Simulation summary

With HSE06, we obtain for the Ge–vacancy pair in c-silicon (charge -1, spin 3/2, about C3v symmetry, nucleus: Si with 3 Si at 2.36 to 2.37 Å, with the most spin, mean of 3 alike) (remark: the ground state is unsure; the isotropic part lacks core polarization) a ²⁹Si principal hyperfine coupling constant (smallest in magnitude) of -139 MHz, a ²⁹Si principal hyperfine coupling constant (intermediate in magnitude) of -139 MHz and a largest-magnitude principal value of the ²⁹Si hyperfine tensor of -184 MHz.